Cu3Al2InO6 [C2/m]
functional: revPBE+D3
remark: doubtful: it includes the strain energy of another functional's geometry
ΔH_mix relative to CuAlO2 (R-3m) and CuInO2 (R-3m): 41.74 meV/atom